First-principles data

compound, case, functional, remark, IR intensity loss per cell (equivalent single line of the same peak height) [km/mol]
α-cristobalite SiO₂(101) with a single-silanol density of 4.9 nm⁻², "loss peak (mostly the O-H stretch of weakly hydrogen-bonded OH bonded to Si; the higher in wavenumber of 2 such) in the infrared difference spectrum (after less before, reacting groups only, field normal to the surface, 20 cm-1 line width) of the step O-H* + InMe3 → O-InMe2* + CH4, 1.6 nm² per periodic cell", r2SCAN+rVV10, not checked against measurements; the product may have lower forms, 8.9
clean Ir(111), "loss peak (mostly the Si-H stretch of SiH2 bonded to three Ir; the higher in wavenumber of 2 such) in the infrared difference spectrum (after less before, reacting groups only, field normal to the surface, 20 cm-1 line width) of the step SiH3* → SiH2* + H* (earlier: SiH4 dissociates at its bond to H), 1.0 nm² per periodic cell", r2SCAN+rVV10, "not checked against measurements; one H had left the Si atom beforehand, which the equation doesn't show; the product may have lower forms", 26